Relaxed structures from a DFT study of Sb on As's site at the As core of the 90° Shockley partial in GaAs (F-43m)

They can include metastable forms and reference structures, such as a clean host or a free molecule. Learned potentials proposed many of the starting structures, and made any amorphous part.

The defect in the dipole's cell (As287Ga288Sb, charge -3, net moment 1 μB), relaxed in r2SCAN:
576
Lattice="19.6274 -19.6999 0.0151 21.968 19.6999 -0.0305 0 0 16.0337" pbc="T T T"
As 20.443 -16.824 0.038
Ga 22.728 -15.992 0.029
As 15.683 -13.533 0.024
As 22.629 -13.534 0.018
Ga 18 -12.711 0.024
Ga 24.909 -12.671 0.006
As 10.98 -10.249 0.027
As 17.969 -10.249 0.017
As 24.883 -10.229 0.002
Ga 13.312 -9.415 0.006
Ga 20.288 -9.432 0.013
As 20.322 -6.974 0.011
Ga 29.52 -6.185 0.002
Ga 8.595 -6.116 0.024
Ga 15.698 -6.138 0.007
Ga 22.641 -6.147 0.005
As 8.504 -3.658 0.027
As 15.823 -3.682 0.001
As 22.762 -3.69 0.003
Ga 3.821 -2.868 0.033
Ga 18.183 -2.868 0.006
As 18.522 -0.424 0.006
As 38.284 -0.436 0.004
Ga 20.845 0.421 -0.002
As 35.46 2.816 0.018
As 21.142 2.871 -0.001
As 14.359 3.003 -0.008
Ga 30.604 3.627 0.035
Ga 23.481 3.701 -0.004
Ga 37.763 3.703 0.011
Ga 16.642 3.754 -0.001
As 30.601 6.115 0.008
As 16.712 6.188 -0.002
As 23.586 6.16 -0.003
Ga 19.006 6.997 -0.004
Ga 25.92 6.969 0.001
Ga 32.943 6.958 0.002
As 19.024 9.443 -0.002
As 25.949 9.434 -0.001
Ga 14.442 10.191 0.002
Ga 21.324 10.264 -0.003
Ga 28.275 10.258 0.005
As 14.425 12.616 0.025
As 21.288 12.715 0
As 28.247 12.725 -0.003
Ga 16.699 13.474 -0.017
Ga 23.589 13.541 -0.001
As 23.488 15.994 0.001
Ga 18.87 16.797 -0.008
Ga 31.902 -3.025 0.113
As 3.496 -0.414 0.114
Ga 1.169 0.421 0.078
Ga 7.914 0.4 0.068
Ga 13.878 0.623 0.276
As 32.499 -0.635 0.575
Ga 11.639 0.615 1.311
As 34.724 -0.616 1.793
As 12.236 -3.567 1.859
As 28.788 -0.444 1.943
As 10.969 2.936 1.901
Ga 8.706 7.02 1.947
As 16.987 -16.821 2.041
Ga 19.286 -15.988 2.04
As 19.172 -13.533 2.027
As 26.049 -13.501 1.995
Ga 14.468 -12.749 2.027
Ga 21.475 -12.712 2.02
As 14.465 -10.263 2.018
As 21.442 -10.256 2.014
As 28.307 -10.251 1.987
Ga 30.615 -9.49 1.996
Ga 9.816 -9.389 2.034
Ga 16.797 -9.434 2.022
Ga 23.744 -9.423 2.01
As 30.603 -7.068 2.002
As 16.836 -6.964 2.025
As 23.775 -6.972 2.005
As 9.827 -6.895 2.023
Ga 19.173 -6.151 2.016
Ga 26.084 -6.152 1.997
Ga 12.175 -6.049 1.951
As 5.033 -3.671 2.043
As 19.299 -3.692 2.02
As 26.186 -3.7 1.994
Ga 35.127 -3.032 1.996
Ga 21.639 -2.857 2.004
Ga 28.506 -2.901 2.002
Ga 14.677 -2.808 1.984
As 21.961 -0.409 1.998
Ga 17.488 0.412 2.033
Ga 24.329 0.417 1.962
Ga 39.298 0.423 2.028
As 4.245 2.873 2.018
As 17.716 2.869 2.003
As 24.642 2.868 1.988
Ga 34.156 3.562 2.005
Ga 20.021 3.701 2.005
Ga 27.027 3.653 1.999
Ga 6.495 3.759 1.972
Ga 13.212 3.824 1.97
As 27.092 6.132 1.997
As 34.103 6.072 2
As 13.273 6.241 1.998
As 20.129 6.158 2.002
Ga 29.439 6.946 2.024
Ga 15.58 6.984 2.005
Ga 22.441 6.984 2.003
As 15.587 9.414 2.012
As 22.475 9.443 2.004
As 29.462 9.436 2.008
Ga 17.873 10.25 2.005
Ga 24.791 10.268 2.004
As 17.832 12.695 2.008
As 24.765 12.729 2.006
Ga 20.118 13.525 2.004
Ga 27.082 13.568 2.008
As 20.011 15.975 2.005
Ga 22.289 16.815 2.002
As 21.988 19.273 2.02
Ga 32.907 -6.331 2.058
As 32.893 -3.923 2.117
Ga 7.35 -2.791 2.077
As 15.2 -0.399 2.062
Ga 4.675 0.426 2.098
As 31.71 2.788 2.073
As 7.054 -0.336 2.221
Ga 31.098 0.388 2.243
As 11.751 -0.36 3.638
Ga 11.189 -2.749 3.92
Ga 9.86 3.807 3.931
As 9.849 6.236 3.943
As 20.442 -16.826 4.043
Ga 22.731 -15.994 4.038
As 15.67 -13.551 4.029
As 22.62 -13.542 4.025
Ga 17.99 -12.725 4.027
Ga 24.91 -12.714 4.014
As 10.98 -10.265 4.03
As 17.967 -10.263 4.021
As 24.868 -10.268 4.011
Ga 27.163 -9.459 3.997
Ga 13.3 -9.392 4.013
Ga 20.285 -9.441 4.017
As 20.324 -6.984 4.013
As 27.162 -7.027 4.002
As 13.319 -6.9 3.99
Ga 29.465 -6.273 4.003
Ga 15.674 -6.111 4.027
Ga 22.639 -6.149 4.007
Ga 8.674 -6.003 4.035
As 29.484 -3.862 4.004
As 22.759 -3.696 4
As 15.769 -3.644 4.035
As 8.703 -3.495 4.042
Ga 3.787 -2.877 4.034
Ga 18.152 -2.851 4.02
Ga 25.08 -2.865 3.998
As 3.453 -0.421 4.04
As 25.382 -0.42 3.985
As 38.093 -0.433 3.96
Ga 27.738 0.344 4.022
Ga 1.129 0.416 4.037
Ga 14.048 0.398 4.049
Ga 20.847 0.418 4.022
Ga 35.695 0.384 3.976
As 28.153 2.81 4.021
As 35.405 2.84 4.006
As 14.285 2.872 3.958
As 21.154 2.87 4.003
As 7.578 3 4
Ga 16.582 3.683 4.001
Ga 23.495 3.695 3.998
Ga 37.737 3.683 4.001
As 16.686 6.136 4.007
As 30.593 6.097 4.045
As 23.599 6.16 4
Ga 32.937 6.935 4.012
Ga 12.14 7.024 3.999
Ga 18.984 6.969 4.007
Ga 25.934 6.98 4
As 12.131 9.446 4
As 19.01 9.422 4.009
As 25.972 9.454 4.002
Ga 14.443 10.198 4.021
Ga 21.311 10.253 4.008
Ga 28.302 10.301 4.007
As 14.421 12.618 4.047
As 21.272 12.707 4.01
As 28.308 12.785 4.004
Ga 16.68 13.502 4.018
Ga 23.572 13.532 4.006
As 23.461 15.986 4.007
Ga 18.84 16.815 4.001
As 36.218 -3.754 4.05
Ga 31.753 -3.052 4.094
As 18.501 -0.407 4.077
Ga 30.564 3.602 4.086
Ga 8.085 0.613 4.304
As 31.362 -0.682 4.363
Ga 10.318 0.606 5.339
As 28.953 -0.529 5.923
As 10.946 2.929 5.912
As 16.95 -16.832 6.043
Ga 19.259 -16.006 6.041
As 19.155 -13.546 6.035
As 26.045 -13.502 6.03
Ga 14.494 -12.719 6.033
Ga 21.462 -12.725 6.029
As 21.428 -10.268 6.024
As 28.307 -10.258 5.998
As 14.478 -10.244 6.014
Ga 30.609 -9.47 6.017
Ga 9.818 -9.4 6.036
Ga 16.807 -9.431 6.023
Ga 23.729 -9.436 6.012
As 30.594 -7.05 6.019
As 16.847 -6.969 6.015
As 23.753 -6.987 6.013
As 9.827 -6.905 6.036
Ga 19.18 -6.156 6.016
Ga 26.059 -6.174 6.007
Ga 12.171 -6.054 6.014
As 5.006 -3.701 6.026
As 19.306 -3.701 6.009
As 26.139 -3.732 6.004
As 12.225 -3.566 6.011
Ga 21.644 -2.868 6.006
Ga 28.43 -2.898 5.978
Ga 35.044 -2.897 6.041
Ga 7.309 -2.812 6.024
As 21.958 -0.42 6.01
As 34.759 -0.447 6.029
Ga 24.282 0.42 5.989
Ga 39.218 0.405 6.002
As 4.237 2.877 6.028
As 17.695 2.863 6.012
As 24.623 2.87 6.006
Ga 13.236 3.721 5.972
Ga 20.016 3.686 6.004
Ga 26.994 3.683 6.006
Ga 34.204 3.653 6.044
Ga 6.499 3.759 6.028
As 20.126 6.147 6.008
As 34.144 6.131 6.016
As 13.26 6.168 5.988
As 27.079 6.153 6.009
Ga 8.709 7.008 5.963
Ga 15.56 6.963 6.011
Ga 22.441 6.972 6.005
Ga 29.423 6.969 6.029
As 15.579 9.4 6.023
As 22.472 9.431 6.007
As 29.456 9.45 6.016
Ga 17.866 10.244 6.013
Ga 24.788 10.253 6.006
As 17.826 12.691 6.02
As 24.754 12.713 6.006
Ga 20.108 13.538 6.01
Ga 27.068 13.544 6.003
As 20.001 15.993 6.011
Ga 22.281 16.827 6.008
As 21.967 19.285 6.003
Ga 32.893 -6.276 6.054
As 32.845 -3.865 6.092
Ga 14.634 -2.781 6.062
As 6.762 -0.401 6.103
Ga 4.484 0.414 6.07
Ga 17.31 0.419 6.074
As 31.868 2.807 6.074
As 14.918 -0.33 6.202
Ga 32.391 0.377 6.23
As 10.204 -0.386 7.643
Ga 10.814 -2.775 7.92
Ga 27.731 0.358 7.859
Ga 9.874 3.778 7.931
As 20.43 -16.83 8.045
Ga 22.717 -16.001 8.04
As 15.67 -13.546 8.042
As 22.618 -13.545 8.033
Ga 17.987 -12.721 8.041
Ga 24.898 -12.685 8.022
As 10.978 -10.264 8.044
As 17.961 -10.257 8.033
As 24.864 -10.247 8.018
Ga 13.308 -9.424 8.023
Ga 20.28 -9.44 8.028
Ga 27.165 -9.449 8.002
As 20.312 -6.982 8.027
As 27.168 -7.017 8.01
As 13.349 -6.947 7.997
Ga 22.628 -6.156 8.02
Ga 29.467 -6.234 8.02
Ga 8.596 -6.117 8.04
Ga 15.696 -6.143 8.023
As 29.469 -3.815 7.991
As 8.505 -3.66 8.043
As 15.823 -3.686 8.016
As 22.74 -3.702 8.019
As 36.194 -3.736 8.04
Ga 3.814 -2.866 8.041
Ga 18.183 -2.872 8.019
Ga 25.058 -2.867 8.004
As 18.518 -0.428 8.017
As 25.361 -0.424 7.988
As 38.172 -0.43 8.035
Ga 20.839 0.417 8.001
As 28.152 2.818 7.991
As 35.424 2.802 8.033
As 7.633 2.881 8.007
As 21.142 2.867 8.013
As 14.361 3.003 8.009
Ga 30.562 3.601 8.041
Ga 23.481 3.695 8.01
Ga 37.725 3.686 8.027
Ga 16.644 3.752 8.016
As 30.592 6.097 8.021
As 9.843 6.21 7.962
As 16.714 6.186 8.017
As 23.587 6.155 8.014
Ga 32.935 6.935 8.025
Ga 12.14 6.992 7.989
Ga 19.007 6.997 8.012
Ga 25.921 6.968 8.018
As 12.134 9.419 7.993
As 19.024 9.443 8.015
As 25.95 9.433 8.016
Ga 14.434 10.215 8.023
Ga 21.323 10.267 8.01
Ga 28.276 10.255 8.026
As 14.403 12.643 8.045
As 21.282 12.72 8.009
As 28.248 12.722 8.016
Ga 16.667 13.523 8.016
Ga 23.584 13.543 8.009
As 23.48 15.997 8.006
Ga 18.826 16.816 8.016
Ga 31.73 -3.001 8.084
As 3.468 -0.415 8.108
Ga 35.805 0.322 8.114
Ga 1.127 0.412 8.055
Ga 7.916 0.4 8.082
Ga 13.882 0.623 8.291
As 32.229 -0.687 8.352
Ga 11.642 0.615 9.327
As 12.237 -3.569 9.875
As 28.666 -0.46 9.941
As 10.97 2.937 9.918
Ga 19.272 -15.995 10.049
As 19.168 -13.538 10.041
As 26.047 -13.504 10.009
Ga 14.461 -12.757 10.047
Ga 21.47 -12.719 10.035
As 14.462 -10.269 10.035
As 21.434 -10.263 10.03
As 28.308 -10.254 10.001
Ga 30.619 -9.491 10.01
Ga 9.816 -9.396 10.05
Ga 16.794 -9.438 10.04
Ga 23.734 -9.433 10.026
As 30.609 -7.073 10.007
As 16.832 -6.969 10.042
As 23.757 -6.984 10.023
As 9.827 -6.9 10.039
Ga 19.168 -6.156 10.034
Ga 26.064 -6.171 10.013
Ga 12.174 -6.052 9.966
As 19.289 -3.697 10.039
As 26.147 -3.72 10.011
Ga 21.626 -2.863 10.024
Ga 28.457 -2.921 9.997
Ga 14.678 -2.81 10
Ga 35.091 -2.827 10.048
As 21.905 -0.413 10.027
Ga 17.491 0.408 10.049
Ga 24.246 0.422 9.985
Ga 39.31 0.413 10.017
As 4.24 2.872 10.028
As 17.717 2.865 10.02
As 24.627 2.866 10.014
Ga 34.169 3.529 10.043
Ga 20.022 3.696 10.021
Ga 27.015 3.658 10.008
Ga 6.492 3.756 9.985
Ga 13.213 3.826 9.987
As 27.087 6.134 10.02
As 34.1 6.051 10.025
As 13.272 6.243 10.014
As 20.131 6.154 10.016
Ga 29.442 6.926 10.044
Ga 8.705 7.018 9.963
Ga 15.578 6.991 10.02
Ga 22.442 6.984 10.017
As 15.584 9.423 10.025
As 22.475 9.443 10.016
As 29.464 9.423 10.029
Ga 17.87 10.258 10.017
Ga 24.79 10.27 10.018
As 17.829 12.702 10.014
As 24.763 12.732 10.017
Ga 20.116 13.531 10.013
Ga 27.08 13.569 10.022
As 20.011 15.978 10.006
Ga 22.288 16.815 10.008
As 21.998 19.272 10.016
As 16.976 -16.828 10.05
Ga 32.895 -6.252 10.073
As 32.869 -3.839 10.087
As 5.03 -3.669 10.053
Ga 7.348 -2.791 10.089
As 15.202 -0.4 10.079
As 34.626 -0.441 10.096
Ga 4.662 0.424 10.096
Ga 30.982 0.371 10.083
As 31.705 2.759 10.059
As 7.045 -0.336 10.229
As 11.751 -0.36 11.654
Ga 11.188 -2.749 11.936
Ga 27.617 0.377 11.943
Ga 35.976 0.372 11.906
Ga 9.859 3.808 11.947
As 15.688 -13.538 12.046
As 22.618 -13.546 12.04
Ga 18.001 -12.716 12.043
Ga 24.908 -12.721 12.029
As 10.979 -10.267 12.048
As 17.972 -10.256 12.039
As 24.862 -10.277 12.027
Ga 27.158 -9.476 12.011
Ga 13.3 -9.392 12.029
Ga 20.288 -9.439 12.034
As 20.321 -6.983 12.032
As 27.15 -7.049 12.016
As 13.318 -6.901 12.007
Ga 29.458 -6.325 12.007
Ga 22.635 -6.153 12.026
Ga 15.673 -6.111 12.044
Ga 8.672 -6.003 12.049
As 29.452 -3.921 11.99
As 22.747 -3.7 12.024
As 36.244 -3.739 12.018
Ga 3.79 -2.877 12.046
Ga 18.148 -2.852 12.041
Ga 25.064 -2.877 12.014
As 3.465 -0.421 12.049
As 25.305 -0.425 12.004
Ga 1.146 0.418 12.036
As 28.15 2.809 12.035
As 35.453 2.825 12.043
As 14.284 2.871 11.975
As 21.148 2.871 12.025
As 7.576 3.001 12.015
Ga 16.582 3.682 12.017
Ga 23.487 3.702 12.016
Ga 37.749 3.699 12.02
As 16.686 6.135 12.019
As 9.85 6.239 11.96
As 23.596 6.165 12.019
Ga 32.943 6.933 12.026
Ga 12.141 7.027 12.017
Ga 18.984 6.966 12.019
Ga 25.931 6.987 12.017
As 19.013 9.418 12.016
As 12.134 9.451 12.017
As 25.97 9.459 12.019
Ga 14.443 10.217 12.03
Ga 21.312 10.252 12.02
Ga 28.303 10.299 12.022
As 14.426 12.642 12.043
As 21.275 12.706 12.017
As 28.307 12.785 12.019
Ga 16.691 13.52 12.023
Ga 23.575 13.533 12.019
As 23.465 15.986 12.015
Ga 18.877 16.816 12.02
As 20.438 -16.827 12.053
Ga 22.727 -15.998 12.051
As 15.767 -3.644 12.053
As 8.7 -3.494 12.056
Ga 31.719 -3.148 12.113
As 18.488 -0.408 12.105
As 38.302 -0.429 12.055
Ga 14.049 0.397 12.067
Ga 20.828 0.421 12.058
Ga 30.596 3.557 12.092
As 30.604 6.068 12.069
Ga 8.077 0.613 12.316
Sb 31.263 -0.6 12.58
Ga 10.313 0.605 13.352
As 28.835 -0.602 13.811
As 10.943 2.928 13.928
As 26.047 -13.5 14.047
Ga 14.515 -12.697 14.046
Ga 21.472 -12.72 14.047
As 21.433 -10.264 14.041
As 28.313 -10.252 14.016
As 14.487 -10.228 14.032
Ga 30.617 -9.466 14.037
Ga 9.817 -9.396 14.049
Ga 16.816 -9.421 14.041
Ga 23.734 -9.437 14.03
As 16.85 -6.962 14.034
As 23.755 -6.989 14.031
As 30.614 -7.041 14.034
Ga 19.183 -6.151 14.036
Ga 26.063 -6.192 14.023
Ga 12.17 -6.053 14.031
As 26.134 -3.751 14.021
As 5.004 -3.699 14.043
As 19.307 -3.697 14.031
As 12.223 -3.565 14.028
Ga 28.44 -3.004 13.981
Ga 21.645 -2.864 14.032
Ga 35.113 -2.909 14.016
Ga 7.308 -2.811 14.04
As 21.957 -0.416 14.042
As 34.951 -0.438 13.953
Ga 24.278 0.432 14.025
Ga 39.38 0.428 14.041
As 4.235 2.878 14.045
As 17.692 2.864 14.03
As 24.621 2.879 14.025
Ga 13.233 3.72 13.988
Ga 20.012 3.689 14.025
Ga 26.991 3.689 14.011
Ga 34.28 3.701 14.046
Ga 6.498 3.76 14.045
As 20.123 6.15 14.025
As 13.26 6.168 14.005
As 27.08 6.156 14.025
As 34.166 6.166 14.036
Ga 8.712 7.011 13.981
Ga 15.56 6.962 14.021
Ga 22.438 6.976 14.022
Ga 29.429 6.962 14.039
As 15.581 9.399 14.028
As 22.471 9.435 14.024
As 29.457 9.446 14.031
Ga 17.872 10.233 14.02
Ga 24.786 10.257 14.024
As 17.844 12.676 14.014
As 24.754 12.716 14.022
Ga 20.126 13.526 14.027
Ga 27.068 13.547 14.018
As 20.032 15.976 14.024
Ga 22.309 16.822 14.03
As 16.978 -16.824 14.064
Ga 19.277 -15.995 14.062
As 19.168 -13.537 14.052
As 9.825 -6.902 14.051
Ga 32.924 -6.289 14.074
As 32.904 -3.869 14.099
Ga 14.631 -2.78 14.08
As 6.761 -0.4 14.121
Ga 4.482 0.415 14.09
Ga 17.305 0.42 14.1
As 31.953 2.842 14.132
As 22.076 19.286 14.051
As 14.914 -0.33 14.222
Ga 32.721 0.478 14.414
As 10.202 -0.386 15.659
Ga 10.812 -2.774 15.937
Ga 27.857 0.402 15.921
Ga 9.873 3.777 15.948
Ga 27.188 -9.423 16.02
As 27.209 -6.979 16.028
As 13.351 -6.941 16.015
As 36.248 -3.788 16.01
As 29.574 -3.733 16.022
Ga 25.09 -2.861 16.026
As 25.464 -0.417 15.969
Ga 35.976 0.366 15.973
As 7.631 2.881 16.025
As 28.189 2.85 15.99
As 9.842 6.209 15.98
Ga 12.14 6.99 16.007
As 12.135 9.418 16.014
